Calculated properties

According to transition-state theory on rev-vdW-DF2//r²SCAN+rVV10, the reaction O-H* + acetone → O-(acetone·H)* on methyl-functionalized amorphous SiO₂ (model of SiOCH) with 2.8 Si-CH₃/nm² and 1.4 OH/nm² (1.45 nm² cell, gas at 10 Pa) (remark: this method missed its lab check on sticking probabilities; one patch of a glass that a learned potential made; the slab may have a lower form) has an Ea(from adsorbed state, 250 °C) in the Arrhenius rate law of 1.71 eV, a decadic logarithm of the rate coefficient in s⁻¹ for reaction out of the adsorbed state at 250 °C of -4.4, a log10 of the reverse rate constant in s⁻¹ at 250 °C of 2.0 and a log10 of the forward rate per site in s⁻¹ at 250 °C, ignoring the reverse reaction of -10.2.

According to transition-state theory on rev-vdW-DF2//r²SCAN+rVV10, the reaction Ru(EtCp)2 → C14H17Ru* + H* (by C-H scission; Ru(EtCp)2 = bis(ethylcyclopentadienyl)ruthenium) at a full inhibitor layer of diethyl sulfide (bound by Et2S → C2H5S* + C2H5*; 2.5 per nm²) on clean ruthenium (0001) surface (1.57 nm² cell, gas at 10 Pa) (remark: not checked against measurements; an unconfirmed saddle; the inhibitors move aside, over an unknown barrier; with estimated vibrations) has an Ea(from adsorbed state, 250 °C) in the Arrhenius rate law of 1.24 eV, a decadic logarithm of the rate coefficient in s⁻¹ for reaction out of the adsorbed state at 250 °C of 0.9, a log10 of the reverse rate constant in s⁻¹ at 250 °C of 10.2 and a log10 of the reactive uptake coefficient at 250 °C of -11.6.

At the transition-state theory on optB88-vdW//r²SCAN+rVV10 level, the reaction N-H* + Hf(OtBu)4 → N-Hf(OtBu)3* + tBuOH (Hf(OtBu)4 = tetrakis(tert-butoxo)hafnium) on a-Si₃N₄ with an areal density of 4.3 per nm² for NH₂ and 4.3 per nm² for NH (2.33 nm² cell, gas at 10 Pa) (remark: r2SCAN+rVV10 missed its lab check on sticking probabilities; its edge-sharing tetrahedra may be unusually reactive; one patch of a glass that a learned potential made; the slab has a lower form) shows an Ea(from adsorbed state, 250 °C) in the Arrhenius rate law of 0.42 eV, a decadic logarithm of the rate coefficient in s⁻¹ for reaction out of the adsorbed state at 250 °C of 9.2, a log10 of the reverse rate constant in s⁻¹ at 250 °C of 9.7 and a log10 of the reactive uptake coefficient at 250 °C of -0.3.

According to transition-state theory on r²SCAN+rVV10, the reaction HfCp2Me2 → Hf(C5H5)2Me* + Me* (HfCp2Me2 = bis(cyclopentadienyl)dimethylhafnium) at a full inhibitor layer of ethanol (bound by EtOH → C2H5O* + ½ H2; 6.7 per nm²), less one molecule per cell, on clean tungsten (110) surface (1.48 nm² cell, gas at 10 Pa) (remark: not checked against measurements; an unconfirmed saddle; the reference layer relaxed to a lower form; with estimated vibrations) has an Ea(from adsorbed state, 250 °C) in the Arrhenius rate law of 2.17 eV, a log10(A / s⁻¹) for the reaction from the adsorbed state at 250 °C of 10.0, a decadic logarithm of the rate coefficient in s⁻¹ for reaction out of the adsorbed state at 250 °C of -10.9 and a log10 of the forward rate per site in s⁻¹ at 250 °C, ignoring the reverse reaction of -18.9.

At the transition-state theory on optB88-vdW//r²SCAN+rVV10 level, the reaction Hf(NMe2)4 → C8H23HfN4* + H* (by C-H scission; Hf(NMe2)4 = tetrakis(dimethylamido)hafnium) at a full inhibitor layer of butyl(dimethylamino)dimethylsilane (bound by SiMe2(nBu)(NMe2) → SiC8H20N* + ½ H2; 1.3 per nm²), less one molecule per cell, on clean copper (111) surface (1.48 nm² cell, gas at 10 Pa) (remark: not checked against measurements; with estimated vibrations) shows an Ea(from adsorbed state, 250 °C) in the Arrhenius rate law of 0.86 eV, a decadic logarithm of the rate coefficient in s⁻¹ for reaction out of the adsorbed state at 250 °C of 4.8 and a log10 of the reactive uptake coefficient at 250 °C of -5.1.

At the transition-state theory on r²SCAN+rVV10 level, the reaction O-H* + Ru(EtCp)2 → O-Ru(EtCp)* + EtCpH (Ru(EtCp)2 = bis(ethylcyclopentadienyl)ruthenium) at a full inhibitor layer of trimethoxy(propyl)silane (bound by Si(nPr)(OMe)3 + H* → SiC5H13O2* + CH4O; 2.5 per nm²), less one molecule per cell, on non-crystalline HfO₂ with 6.7 surface OH groups per square nanometer (1.19 nm² cell, gas at 10 Pa) (remark: not checked against measurements; a surface atom is drawn up, over an unknown barrier; an unconfirmed saddle; one patch of a glass that a learned potential made; with estimated vibrations) shows an Ea(from adsorbed state, 250 °C) in the Arrhenius rate law of 3.23 eV, a log10(A / s⁻¹) for the reaction from the adsorbed state at 250 °C of 12.5, a decadic logarithm of the rate coefficient in s⁻¹ for reaction out of the adsorbed state at 250 °C of -18.7, a log10 of the reverse rate constant in s⁻¹ at 250 °C of 7.7 and a log10 of the reactive uptake coefficient at 250 °C of -30.4.